Computed values

- C dangling bond with three Si neighbors and an added Br atom near the polar 4H-SiC/SiO2 interface, 4H-SiC(000-1) C-face/SiO2, interface no. 2, 0.9 Å on the semiconductor side: DFT-r2SCAN (remark: one site in one model; the site was built around H, so may be tight; a lower structure may be missing; its depth differs with its charge; not checked against measurements) passivation reaction energy (negative if exothermic) exchanging atoms with Br2 molecules (Fermi level at mid-gap of 4H-SiC) -0.33 eV, passivation reaction energy (negative if exothermic) from HBr, releasing 1/2 H2 (Fermi level at mid-gap of 4H-SiC) 0.20 eV